Computed values

With LAK on r2SCAN geometries, we obtain for a Ga atom (bonded to 4 O; 3.32 Å from the defect) at an O vacancy (charge 0; the missing O was bonded to 2 In and 1 Ga; nearest metals Ga at 1.2 Å, In at 1.8 Å, In at 2.6 Å, Ga at 3.3 Å and Zn at 3.6 Å) in low-density a-InGaZnO₄ (ρ = 5.53 g/cm³) (remark: such values missed their lab check; a learned potential made the glass) a quadrupole coupling C_Q of ⁷¹Ga of 11.9 MHz.
With r²SCAN, we obtain for a Ga atom (bonded to 4 O; 2.89 Å from the defect) at interstitial H (charge -1; as a hydroxyl; nearest metals Zn at 2.3 Å, Zn at 2.4 Å, Ga at 2.5 Å, Ga at 2.6 Å and In at 2.6 Å) in a-InGaZnO (In:Ga:Zn = 3:1:1) (remark: such values missed their lab check; a learned potential made the glass; it may ionize in a larger cell; metals trap two of the electrons, and in HSE06 such forms are almost never as stable as charge +1) a quadrupole coupling C_Q of ⁷¹Ga of 20.0 MHz and a field-gradient asymmetry η of 0.75.
Calculations on a Ga atom (neighbours O at 1.82, 1.82 and 1.91 Å; H at 1.54 Å; nearest metal In at 3.01 Å; 1.54 Å from the defect) at interstitial H (charge -1; as H on metal; nearest metals Ga at 1.5 Å, Ga at 2.5 Å, In at 2.6 Å, In at 3.0 Å and In at 3.1 Å) in amorphous In-Ga-Zn oxide (In:Ga:Zn = 2:2:1) with r²SCAN (remark: such values missed their lab check; a learned potential made the glass; usually not the lowest form at this charge; includes a lasting rearrangement of the glass) yield a quadrupole coupling C_Q of ⁷¹Ga of 26.8 MHz and a field-gradient asymmetry η of 0.78.
With r²SCAN, we obtain for a Ga atom (bonded to 4 O at 1.79 to 1.91 Å) in non-crystalline Ga₂O₃ (pristine, quenched model 1) (remark: such values missed their lab check; a learned potential made the glass) a quadrupole coupling C_Q of ⁷¹Ga of 21.2 MHz and a field-gradient asymmetry η of 0.64.
Calculations on a Ga atom (bonded to 4 O at 1.79 to 1.88 Å) in amorphous Ga-Zn mixed oxide with a molar Ga-to-Zn ratio of 5:1 (pristine, quenched model 1) with r2SCAN with semicore states (remark: such values missed their lab check; a learned potential made the glass; the sign means little, as η is near 1) yield a quadrupole coupling C_Q of ⁷¹Ga of 17.0 MHz.
Calculations on a Ga atom (bonded to 4 O at 1.80 to 1.87 Å) (the lower in coupling of 2 such) in a-InGaZnO (In:Ga:Zn = 1:3:2) (pristine, quenched model 7) with LAK on r2SCAN geometries (remark: such values missed their lab check; a learned potential made the glass) yield a quadrupole coupling C_Q of ⁷¹Ga of -11.9 MHz.
Calculations on a Ga atom (neighbours O at 1.86, 1.87, 1.88 and 1.93 Å; nearest metal Ga at 2.89 Å; 2.59 Å from the defect) at an O vacancy (charge +2; the missing O was bonded to 1 In and 2 Ga; nearest metals Ga at 2.0 Å, In at 2.4 Å, Ga at 2.6 Å, Zn at 2.6 Å and In at 3.2 Å) in a-InGaZnO (In:Ga:Zn = 1:2:1) with HSE06 on r2SCAN geometries (remark: such values missed their lab check; a learned potential made the glass; includes a lasting rearrangement of the glass) yield a quadrupole coupling C_Q of ⁷¹Ga of 29.6 MHz and a field-gradient asymmetry η of 0.76.
Calculations on a Ga atom (neighbours O at 1.81, 1.82, 1.86 and 2.00 Å; nearest metal Ga at 3.14 Å; 2.42 Å from the defect) at interstitial H (charge +1; as a hydroxyl; nearest metals Ga at 2.4 Å, Zn at 2.8 Å, In at 2.8 Å, In at 3.4 Å and In at 3.5 Å) in amorphous In-Ga-Zn oxide (In:Ga:Zn = 2:3:1) with LAK on r2SCAN geometries (remark: such values missed their lab check; a learned potential made the glass) yield a quadrupole coupling C_Q of ⁷¹Ga of 25.4 MHz and a field-gradient asymmetry η of 0.14.